elementary step SiHI* + * → SiI* + H* on Cu(111) | optB88-vdW//rev-vdW-DF2 (remark: the same calculation in rev-vdW-DF2 missed its lab check) | energy barrier for the surface reaction from the adsorbed initial state 0.46 eV
reaction CH2NH2* → CH2* + NH2* on Ni-terminated δ-Ni2Si(100) (axes b < a < c) | r2SCAN+rVV10//rev-vdW-DF2 (remark: the same calculation in rev-vdW-DF2 missed its lab check) | energy barrier for the surface reaction from the adsorbed initial state 1.22 eV
scission of surface-bound CNC(CH3)NC into surface-bound CH3CNC and CN on Rh(111) | RPBE//rev-vdW-DF2 | energy barrier for the surface reaction from the adsorbed initial state 2.24 eV
fragmentation of a C6 chain adsorbed on Si-terminated NiSi2(111) into surface-bound CCCC and C2, chain-C6: a chain of bare carbon atoms | optB88-vdW//rev-vdW-DF2 (remark: the same calculation in rev-vdW-DF2 missed its lab check; the surface itself rearranges) | energy barrier for the surface reaction from the adsorbed initial state 1.92 eV
the reaction AlH(iPr-amd)* → AlH* + iPr-amd* on Al/Co-terminated CoAl(110), iPr-amd: N,N'-diisopropylacetamidinate | r2SCAN+rVV10//rev-vdW-DF2 (remark: the same calculation in rev-vdW-DF2 missed its lab check; a much lower path may exist; DFT didn't follow the whole path; the slab's lower magnetic state isn't used) | energy barrier for the surface reaction from the adsorbed initial state 2.54 eV
the reaction CH3NH2* → CH2NH2* + H* on Ni/Si-terminated NiSi(010) (axes b < a < c) | RPBE//rev-vdW-DF2 | energy barrier for the surface reaction from the adsorbed initial state 1.52 eV | transition-state energy relative to the gas-phase reactant 0.77 eV
the reaction NbCl4* → NbCl3* + Cl* on Si-terminated NbSi2(10-12) | rev-vdW-DF2 (remark: this method missed its lab check; the saddle is mainly another motion than the bond's breaking) | energy barrier for the surface reaction from the adsorbed initial state 0.12 eV
reaction TiCp(NH)* → TiCpN* + H* on N/Ti-terminated TiN(100) | r2SCAN+rVV10//rev-vdW-DF2 (remark: the same calculation in rev-vdW-DF2 missed its lab check; the barrier may be too low, as DFT didn't follow the whole path) | energy barrier for the surface reaction from the adsorbed initial state 1.14 eV
CHCHC(a) → C2H2(a) + C(a) on the platinum (111) surface | RPBE//rev-vdW-DF2 | energy barrier for the surface reaction from the adsorbed initial state 1.30 eV
the reaction Ru(chd)(CO)* → Ru(chd)* + CO* on Ru(10-11), chd: 1,3-cyclohexadiene | rev-vdW-DF2 (remark: this method missed its lab check; the barrier may be far too high, as the path may not begin at the reactant's lowest pose) | energy barrier for the surface reaction from the adsorbed initial state 0.82 eV
the reaction Mo(CO)2(NO)* → Mo(CO)2* + NO* on Mo(111) | optB88-vdW//rev-vdW-DF2 (remark: the same calculation in rev-vdW-DF2 missed its lab check) | energy barrier for the surface reaction from the adsorbed initial state 0.33 eV
elementary step CH3C(CH)CH2* → CH2C(CH)CH2* + H* at the Al/Rh-terminated (110) surface of RhAl | RPBE//rev-vdW-DF2 | energy barrier for the surface reaction from the adsorbed initial state 1.08 eV
reaction H2* → 2 H* on Al-terminated θ-CuAl2(001) precovered with 9.6 Cl per nm², lateral cell area: 1.46 nm² | optB88-vdW//rev-vdW-DF2 (remark: the same calculation in rev-vdW-DF2 missed its lab check on clean surfaces' barriers; the surface itself rearranges; the layer has a lower arrangement that the search missed; the saddle has no imaginary mode on a rigid slab; may include a further rebuilding of the surface; DFT didn't follow the whole path) | energy barrier for the surface reaction from the adsorbed initial state 1.23 eV | reverse activation barrier from the separately adsorbed products 1.65 eV
reaction Al(dmap)(CH3)* → Al(CH3)* + dmap* on Ni(111), dmap: 1-dimethylamino-2-propoxide | r2SCAN+rVV10//rev-vdW-DF2 (remark: the same calculation in rev-vdW-DF2 missed its lab check) | energy barrier for the surface reaction from the adsorbed initial state 0.58 eV
the reaction PH3* → PH2* + H* on Al/Ir-terminated IrAl(110) | r2SCAN+rVV10//rev-vdW-DF2 (remark: the same calculation in rev-vdW-DF2 missed its lab check) | energy barrier for the surface reaction from the adsorbed initial state 0.31 eV | transition-state energy relative to the gas-phase reactant -1.77 eV
reaction Pt(MeCp)(CH3)3* → Pt(cyclo[C(CH2)CHCHCHCH])(CH3)3* + H* on Si-terminated PtSi(011) (axes b < a < c) | RPBE//rev-vdW-DF2 | energy barrier for the surface reaction from the adsorbed initial state 0.85 eV | transition-state energy relative to the gas-phase reactant 0.92 eV